First-principles data

HISS run on Hf2RhPt3 (P4mm) finished: lowest optical phonon frequency at Γ (imaginary shown as negative) = 64.92 cm⁻¹
LDA run on AuPd2In (P4/mmm) finished: lowest optical phonon frequency at Γ (imaginary shown as negative) = 103.7 cm⁻¹
r2SCAN run on Zn2SnTe2Se2 (P2), at 6 GPa finished: lowest optical phonon frequency at Γ (imaginary shown as negative) = 48.02 cm⁻¹
PBEsol run on Ba3SrAu2O4I2 (Cm) finished: lowest optical phonon frequency at Γ (imaginary shown as negative) = 40.44 cm⁻¹, average high-frequency dielectric constant = 4.241, long-wavelength index of refraction (isotropic average) = 2.059
PBEsol run on ScBi2SbS6 (P1), -2.4% uniaxial strain along [001] finished: lowest optical phonon frequency at Γ (imaginary shown as negative) = 35.01 cm⁻¹, average high-frequency dielectric constant = 11.46, long-wavelength index of refraction (isotropic average) = 3.385
PET-OMat-S (machine-learned potential) run on CdZn4Se3Te2 (Imm2) finished: lowest optical phonon frequency at Γ (imaginary shown as negative) = 36.13 cm⁻¹, average lattice thermal conductivity at 300 K = 4.919 W m-1 K-1, average κL at 300 K (isotopically pure) = 5.042 W m-1 K-1
PBEsol run on La2O2Se (P-3m1), at 1 GPa finished: lowest optical phonon frequency at Γ (imaginary shown as negative) = 106.0 cm⁻¹, average lattice thermal conductivity at 300 K = 11.83 W m-1 K-1, in-plane (⊥ c) lattice thermal conductivity at 300 K = 12.51 W m-1 K-1, lattice contribution to the c-axis thermal conductivity at 300 K = 10.47 W m-1 K-1, average κL at 300 K (isotopically pure) = 12.09 W m-1 K-1
PET-OMat-S (machine-learned potential) run on SrMgCu2As2 (P-3m1) finished: lowest optical phonon frequency at Γ (imaginary shown as negative) = 64.94 cm⁻¹
r2SCAN run on rutile-type ruthenia, -2.25% biaxial strain in the (001) plane, other dimensions held finished: lowest optical phonon frequency at Γ (imaginary shown as negative) = 151.8 cm⁻¹
PET-MAD-S 1.6 (machine-learned potential) run on Ga3AlBAs5 (Imm2) finished: lowest optical phonon frequency at Γ (imaginary shown as negative) = 67.13 cm⁻¹, average lattice thermal conductivity at 300 K = 25.36 W m-1 K-1, average κL at 300 K (isotopically pure) = 25.83 W m-1 K-1
PBEsol run on AgZn2GaSe4 (I-42m), +2.4% uniaxial strain along [110], other dimensions held finished: lowest optical phonon frequency at Γ (imaginary shown as negative) = 46.83 cm⁻¹
PET-OMAD-S (machine-learned potential) run on Ga3B2P3Sb2 (R3m), +0.5% biaxial strain in the (0001) plane finished: lowest optical phonon frequency at Γ (imaginary shown as negative) = 35.43 cm⁻¹